Simulation summary

Q: What does r2SCAN+rVV10 give for the reaction Si-OH + H2O → Si-OH + H2O of one molecule with one Si-OH bond in amorphous Si36O75H6 cell representing SiO2 with one OH per six silicon atoms (attack on the Si of one SiO4 unit, at a 1.62 Å bond selected for a low-lying product, leaving O attached to 1 H and 1 Si at an angle of 116°) (remark: this method missed its lab check on reaction energies; the glass is a bond-switching model; an exchange, so it measures only a rearrangement of the glass)?
A: The free energy of reaction (each gas at 1 bar, with the by-product removed to the gas, 25 °C) is -0.03 eV, the free energy of reaction (each gas at 1 bar, with the by-product removed to the gas, 400 °C) is -0.01 eV and the free energy of reaction (each gas at 1 bar, with the by-product removed to the gas, 900 °C) is 0.03 eV.